DFT results

We ran r²SCAN+rVV10 on interstitial Co in α-GeTe (R3m) and found that its nearest-neighbor Co-Ge distance (charge state +1) is 2.48 Å and its nearest-neighbor Co-Ge distance (charge state -1) is 2.28 Å.